Compound	Symmetry	System	Method	Remark	Result
MgCd3Zn2O6	Cm	neutral H interstitial, 24-atom cell	LDA	-	calculated electronic gap between occupied and empty levels 0.000 eV
double perovskite Sr2CoNbO6	#225	neutral Co_Nb defect, 40-atom cell, from the pure elements	PBEsol	doubtful	defect formation enthalpy ΔHf 7.7 eV
CaSn2Br6	C2/m	Ga substituting for Sn, 1 in 6	rVV10	-	cell length a 14.52 angstrom; b lattice parameter 4.282 angstrom; lattice constant c 9.705 angstrom; mean dopant–neighbour distance over the 6 closest atoms 2.862 angstrom; relative change in mean atomic volume -1.932 %
La3CrAl3Ge2 (10-10) surface	#189	18.6 Å film	PBEsol	-	net magnetic moment μ 0.3 μ_B/atom